According to r²SCAN+rVV10 with HSE06 band edges, Br vacancy in C6H7BrO3 (space group P212121) has an ε(+/0) − E_v of 0.80 eV, an E_c − ε(+/0) of 4.57 eV, an ε(0/−) − E_v of 3.95 eV and an E_c − ε(0/−) of 1.41 eV.

According to DFT (r2SCAN), a dilute solid solution of silicon in TiP-type zirconium monophosphide (remark: it replaces P; with a chemical potential of -2.41 eV for the replaced atom) has a dissolution energy from the elemental solute of -0.72 eV.

According to r²SCAN with HSE06 band edges, a rubidium-on-dysprosium antisite defect in RbDyO2 (space group R-3m) (at the allowed chemical potentials that minimize its formation energy) (remark: further charges may be stable) has a formation energy at the VBM for charge state -1 of 3.91 eV and a formation energy at the VBM for charge state -2 of 5.58 eV.

According to DFT (r2SCAN), β-divanadium nitride(11-21) (space group P-31m) (terminated by a half-occupied layer of N over 3 V) has a γ_surf of 2.44 J m⁻².

According to r²SCAN with HSE06 band edges, magnesium substituting for gallium in BaNdGaO4 (space group P212121) has an emission bandwidth at 300 K for electron capture by a center of charge 0 of 0.69 eV.

According to DD-RSH-CAM, a zinc self-interstitial in zinc sulfide (ZnS) (space group P3m1) (remark: further charges may be stable) has an ε(2+/+) − E_v of 2.73 eV, an E_c − ε(2+/+) of 1.37 eV, an ε(+/0) − E_v of 2.97 eV and an E_c − ε(+/0) of 1.12 eV.

At the hybrid DFT (HSE06) level, C on O's site next to Li on Ga's site in β-Ga2O3 (space group C2/m) (remark: C_O–Li_Ga(+4) has rearranged away from the named sites) shows a μ_spin(q = +4) of 0 μ_B.

According to DFT (r2SCAN), Ta6S(001) (space group P-1) (terminated by TaS over Ta) has a change in distance of the outermost Ta atoms from the slab midplane on relaxation of -0.26 Å and a change in distance of the outermost S atoms from the slab midplane on relaxation of 0.13 Å.

According to DD-RSH-CAM, nitrogen substituting for germanium in GeSi3 (space group P-4m2) has an ε(+/0) − E_v of 0.26 eV, an E_c − ε(+/0) of 0.63 eV, an ε(0/−) − E_v of 0.78 eV and an E_c − ε(0/−) of 0.11 eV.

At the DFT (r2SCAN) level, Pt3Sb(112) (space group I4/mmm) (terminated by a half-occupied layer of Pt over Pt) shows a change in distance of the outermost Pt atoms from the slab midplane on relaxation of -1.84 Å.

According to DFT (r2SCAN), Zn3BeSe4(100) (space group P-43m) (terminated by a half-occupied layer of Zn over 2 Se) has a change in distance of the outermost Zn atoms from the slab midplane on relaxation of -1.17 Å.

At the DFT (r2SCAN) level, NaIn(100) (space group Fd-3m) (terminated by a half-occupied layer of NaIn over NaIn) shows a half the trace of the surface stress tensor (tensile positive) of 0.7 N/m.

At the r²SCAN with HSE06 band edges level, aluminum substituting for zinc in ZnAu2F8 (space group P21/c) (remark: further charges may be stable) shows a zero-phonon line (ZPL) for hole capture at q = 0 of 2.68 eV, a lattice relaxation energy for hole capture by the 0 charge state of 0.32 eV, a mean phonon energy of the q → q + 1 hole-capture transition with q = 0 of 66 meV, a S (Huang–Rhys, lower bound) for h⁺ capture at q = 0 of 4.9, a classical activation barrier to radiationless hole capture at a centre of charge 0 of 4.32 eV and a vertical emission energy for radiative hole capture by the 0 state of 2.36 eV.

At the r²SCAN+rVV10 with HSE06 band edges level, Cl on Se's site in TeSe5 (space group C2) (site 4c at 0.11 0.62 0.82, in the growth that favours it most) shows a defect formation energy at mid-gap of 1.26 eV.

At the r²SCAN with HSE06 band edges level, interstitial H in wolframite-type ScTaO4 (space group P2/c) (in the growth that favours it most) (remark: further charges may be stable) shows a formation energy at the VBM for charge state +1 of -2.36 eV and a formation energy at the VBM for charge state -1 of 6.94 eV.

According to DFT (r2SCAN), a complex of beryllium substituting for boron and carbon substituting for boron in zinc-blende boron nitride has an ε(0/2−) − E_v of 5.03 eV.